Calculated properties

intermediate in the gas-phase ligand-exchange reaction TiHI3 + BH3 → TiH2I2 + BH2I, singlet state, old and new bonds both present | ωB97X-D3(BJ) | B–I separation for the bond created by the reaction 2.28 Å | Mayer bond order for the boron–iodine bond established in the course of the reaction 0.78
zirconium-doped Zn2SnO4 (P4122) (Zr on 3.12% of Zn sites, 7.7 × 10²⁰ Zr atoms per cm³), periodically repeated neutral dopants, site with 6 O neighbors and point symmetry 2, r2SCAN lattice constants of the pristine host, no SOC | TASK on r²SCAN geometries (remark: the same calculation in HSE06 missed its lab check; another form is close in energy, and other methods may prefer it) | rigid-band optical mass m*_opt along c of the undoped crystal at matched electron density 0.482 m0 | optical effective mass perpendicular to the c axis (undoped host, rigid bands, same electron concentration) 0.489 m0
In3AlAs4 in P-43m, platinum substituting for aluminum, atomically ordered alloy, growth limit most favourable to defect formation, platinum and aluminum chemical potentials of -1.24 and -0.94 eV, respectively, measured from the elements | r²SCAN+rVV10 with HSE06 band edges (remark: the defect may not keep this charge in a larger cell; not checked against measurements) | formation energy at the VBM for charge state +3 2.63 eV
reaction Al(EtCp)I* → AlI* + (EtCp)* on Al-terminated Ni2Al3(10-11) | rev-vdW-DF2 (remark: this method missed its lab check; no saddle, as the path falls straight to the products) | barrier along the proposed path, relative to the adsorbed reactant 0.16 eV
neutral loss of AsH3 on electron ionization of gaseous WOF4(AsH3) (products: WOF4⁺ + AsH3 + 2 e⁻) | CCSD(T)//ωB97X-D3(BJ) (remark: not checked against measurements; some of this molecule's thresholds have a large triples correction) | 0 K thermochemical threshold energy 13.45 eV
V_O–H complex near the HfO2/GaN(0001) interface, depth 0.8 Å in a-HfO2 from interface 1 with the Ga face (0001) of GaN | r²SCAN (remark: one site in one model; includes a wider rearrangement of the stack; a lower structure may be missing; the passivant doesn't stay bonded at the defect; not checked against measurements) | H passivation (binding) energy vs. interstitial H at 4.6 Å depth in amorphous HfO2, EF − EV = 0 in GaN, positive if bound -0.52 eV
RhSi in P213, (110) cleavage, B20 prototype, cleavage between layers separated by 0.44 Å, symmetric Si termination | r²SCAN | cohesive stress at a rigid separation of 1.05 Å 19.2 GPa | cohesive stress at a rigid separation of 1.4 Å 9.42 GPa | cohesive stress at a rigid separation of 1.9 Å 4.02 GPa | cohesive stress at a rigid separation of 2.6 Å 1.86 GPa | cohesive stress at a rigid separation of 3.6 Å 0.67 GPa
(101) surface of α-cristobalite SiO2 with 4.9 Q³ silanols/nm², band of the torsion of OH bonded to Hf (one mode per cell) at the reacting site after the step Hf-O-H* + AlMe3 → Hf-O-AlMe2* + CH4 (earlier: HfCl4 binds at O-H and loses Cl as HCl, then H2O replaces the grafted group's Cl with OH, releasing HCl (three times)), simulation cell of 1.6 nm² | rev-vdW-DF2 (remark: such values missed their lab check in r2SCAN+rVV10; the product may have lower forms; less sure, as it couples to atoms that were held) | harmonic normal-mode frequency 366 1/cm